First-principles data

DFT (r2SCAN) run on Ru₂GaGe (space group Fm3̄m) finished: lowest zone-center optical phonon frequency (negative if imaginary) = 172.6 1/cm
PBEsol+D3(BJ) run on BSe (space group P3̄m1) finished: lowest zone-center optical phonon frequency (negative if imaginary) = 127.2 1/cm
DFT (PBEsol) run on InAuSn (space group F4̄3m) finished: lowest zone-center optical phonon frequency (negative if imaginary) = 114.1 1/cm, conduction-electron mean free path at 300 K = 11.51 nm
HSE03 run on TaCo₂B₂ (space group I4/mmm), -2.25% equibiaxial strain in (110), other strain components zero finished: lowest zone-center optical phonon frequency (negative if imaginary) = 167.1 1/cm
DFT (PBEsol) run on GaNbO₄ (space group I4̄m2) finished: lowest zone-center optical phonon frequency (negative if imaginary) = 128.8 1/cm, orientationally averaged electronic relative permittivity εr,∞ = 5.431, orientationally averaged refractive index in the long-wavelength limit = 2.330, signed birefringence (nε − nω) = -0.021
DFT (PBEsol) run on Cu₆SnSb (space group Fm3̄m) finished: lowest zone-center optical phonon frequency (negative if imaginary) = 77.27 1/cm, λe-ph = 0.319, conduction-electron mean free path at 300 K = 12.77 nm
DFT-LDA run on InAlB2P4 (space group Pmm2), at 2.5 GPa finished: lowest zone-center optical phonon frequency (negative if imaginary) = 78.46 1/cm
PET-OMat-S (machine-learned potential) run on CaYPt2 (space group P4/mmm), -1.5% uniaxial strain along [001] finished: lowest zone-center optical phonon frequency (negative if imaginary) = 68.83 1/cm
DFT (PBEsol) run on ordered Ga₀.₅Al₀.₅P₀.₂₅As₀.₇₅ (space group Amm2) finished: lowest zone-center optical phonon frequency (negative if imaginary) = 61.64 1/cm, mean κ_lat (T = 300 K) = 28.71 W/m·K, average lattice thermal conductivity of the isotopically pure crystal at 300 K = 29.15 W/m·K
DFT (r2SCAN) run on LaCu₂BiO₂Se₂ (space group P4mm), ε_biax = +0.5% in the (100) plane finished: lowest zone-center optical phonon frequency (negative if imaginary) = 39.32 1/cm
DFT (r2SCAN) run on SrCdSi (space group P6₃/mmc) finished: lowest zone-center optical phonon frequency (negative if imaginary) = 73.19 1/cm
DFT (PBEsol) run on Nb₂TaMo (space group Pmmm), with the lattice vectors of Nb₂WMo finished: lowest zone-center optical phonon frequency (negative if imaginary) = 158.0 1/cm
DFT (PBEsol) run on Pt₅Au (space group P4/mmm), ε_biax = +2.4% in the (001) plane finished: lowest zone-center optical phonon frequency (negative if imaginary) = 53.61 1/cm
PET-OMAD-S (machine-learned potential) run on Sc3InYN5 (space group R3m) finished: lowest zone-center optical phonon frequency (negative if imaginary) = 92.75 1/cm, mean κ_lat (T = 300 K) = 9.328 W/m·K, in-plane (⊥ c) lattice thermal conductivity at 300 K = 10.47 W/m·K, c-axis κ_lat at 300 K = 7.039 W/m·K, average lattice thermal conductivity of the isotopically pure crystal at 300 K = 9.333 W/m·K
MACE-MPA-0 (machine-learned potential) run on Lu2CuO4 (space group Cmce), on the lattice of La2CuO4 finished: lowest zone-center optical phonon frequency (negative if imaginary) = -185.3 1/cm
DFT (PBEsol) run on Ga₇P₆Sb (space group R3m) finished: lowest zone-center optical phonon frequency (negative if imaginary) = 34.86 1/cm